{"formula": "TaVAl2", "sg": "P4/mmm", "xc": "DFT (r2SCAN)", "log moment slope with log volume": 3.40, "hydrostatic bulk modulus [GPa]": 152}
{"formula": "Ho2Fe17C3", "sg": "R-3m", "xc": "DFT (r2SCAN)", "remark": "4f moments left out", "log moment slope with log volume": 0.71, "hydrostatic bulk modulus [GPa]": 155}
{"formula": "MgFe2B6", "sg": "Immm", "xc": "DFT (r2SCAN)", "log moment slope with log volume": 2.32, "hydrostatic bulk modulus [GPa]": 199}
{"formula": "BiIn2O5", "sg": "C2/c", "xc": "DFT (r2SCAN)", "log moment slope with log volume": 5.51, "hydrostatic bulk modulus [GPa]": 138}
{"formula": "CaMnIrGe2", "sg": "I-4m2", "xc": "DFT (r2SCAN)", "log moment slope with log volume": 0.64, "hydrostatic bulk modulus [GPa]": 102}
{"formula": "BaCo2Ga5", "sg": "Immm", "xc": "DFT (r2SCAN)", "log moment slope with log volume": 10.1, "hydrostatic bulk modulus [GPa]": 56.8}
{"formula": "Gd", "sg": "R-3m", "xc": "DFT (r2SCAN)", "log moment slope with log volume": 0.06, "hydrostatic bulk modulus [GPa]": 38.0, "experiment": "Gd (P63/mmc): bulk modulus 38.3 GPa (298 K, isothermal)"}
{"formula": "La5Zn2Sn", "sg": "I4/mcm", "xc": "DFT (r2SCAN)", "log moment slope with log volume": 2.27, "hydrostatic bulk modulus [GPa]": 42.5}
{"formula": "V4CrAl", "sg": "C2/m", "xc": "DFT (r2SCAN)", "log moment slope with log volume": 4.49, "hydrostatic bulk modulus [GPa]": 118}
{"formula": "CaLa5Mg4", "sg": "P4/mmm", "xc": "DFT (r2SCAN)", "log moment slope with log volume": 1.05, "hydrostatic bulk modulus [GPa]": 29.6}
{"formula": "CoIn2TeO8", "sg": "Cmmm", "xc": "r²SCAN+U", "log moment slope with log volume": 1.28, "hydrostatic bulk modulus [GPa]": 158}
{"formula": "Li2Tm3Ge3", "sg": "Cmcm", "xc": "DFT (r2SCAN)", "remark": "4f moments left out", "log moment slope with log volume": -0.47, "hydrostatic bulk modulus [GPa]": 62.7}
{"formula": "Y2AgAl3", "sg": "Cm", "xc": "DFT (r2SCAN)", "log moment slope with log volume": -0.15, "hydrostatic bulk modulus [GPa]": 80.0}
{"formula": "V3O5F", "sg": "P2_1", "xc": "r²SCAN+U", "log moment slope with log volume": 0.18, "hydrostatic bulk modulus [GPa]": 196}
{"formula": "GdScGe2O7", "sg": "C2", "xc": "DFT (r2SCAN)", "log moment slope with log volume": 0.01, "hydrostatic bulk modulus [GPa]": 124}
{"formula": "Hf4VZn3", "sg": "P4/mmm", "xc": "DFT (r2SCAN)", "log moment slope with log volume": 0.97, "hydrostatic bulk modulus [GPa]": 124}
{"formula": "CsCl-type GdCd", "xc": "DFT (r2SCAN)", "log moment slope with log volume": 0.01, "hydrostatic bulk modulus [GPa]": 57.0}
{"formula": "GdPt2Sn", "sg": "P6_3/mmc", "xc": "DFT (r2SCAN)", "log moment slope with log volume": 0.03, "hydrostatic bulk modulus [GPa]": 135}
{"formula": "Nb6AlSn", "sg": "Pm-3", "xc": "DFT (r2SCAN)", "log moment slope with log volume": 6.69, "hydrostatic bulk modulus [GPa]": 167}
{"formula": "Sc2MgMn", "sg": "P4/mmm", "xc": "DFT (r2SCAN)", "log moment slope with log volume": 0.45, "hydrostatic bulk modulus [GPa]": 55.8}
{"formula": "Sr2CoPdAs4", "sg": "Amm2", "xc": "DFT (r2SCAN)", "log moment slope with log volume": 3.90, "hydrostatic bulk modulus [GPa]": 68.7}
{"formula": "Cu3SnO4", "sg": "Cm", "xc": "DFT (r2SCAN)", "log moment slope with log volume": -0.09, "hydrostatic bulk modulus [GPa]": 56.5}
{"formula": "Ag7PdF12", "sg": "R-3", "xc": "DFT (r2SCAN)", "log moment slope with log volume": -0.65, "hydrostatic bulk modulus [GPa]": 32.2}
{"formula": "bandylite (Cu[B(OH)4]Cl)", "xc": "DFT (r2SCAN)", "log moment slope with log volume": 0.02, "hydrostatic bulk modulus [GPa]": 34.8}